Simulation summary

r2SCAN on HSE06 geometries gives the silicon–silicon complex ($\mathrm{Si_{Hf}}$–$\mathrm{Si_{Hf}}$) in orthorhombic hafnium dioxide (space group Pca2$_1$, orthorhombic) (charge +1, spin 1/2, about C1 symmetry, nucleus: Hf with 7 O at 2.09 to 2.26 Å, 3.71 Å from the atom with the most spin) (remark: a lower, rearranged state exists; the electron may be partly the host's own) a spin density integrated over the atom's Voronoi cell of 0.000 electrons.
PBEsol on HSE06 geometries gives a complex of vanadium at the silicon position and carbon on the silicon site in 4H-carborundum (space group P6$_3$mc, hexagonal) (4H polytype, charge 0, spin 1/2, on the quasi-cubic site of Si and the quasi-cubic site of Si, about C1 symmetry, nucleus: Si with 4 C at 1.87 to 1.89 Å, 3.14 Å from the atom with the most spin) a spin density integrated over the atom's Voronoi cell of 0.012 electrons.